Simulation summary

hexagonal Ba4 Ni1 Rh2 Zn1 in P6̄m2; r2SCAN+rVV10; zz component of the Ni electric-field-gradient tensor in its principal axis system -4.77 ×10²¹ V/m²; nickel electric field gradient (EFG) asymmetry parameter 0.00; absolute value of eQV_zz/h at the nickel nucleus 18.7 MHz; highest zero-field quadrupole resonance frequency of the Ni nuclei 9.34 MHz; zz component of the Zn electric-field-gradient tensor in its principal axis system 8.27 ×10²¹ V/m²; zinc electric field gradient (EFG) asymmetry parameter 0.00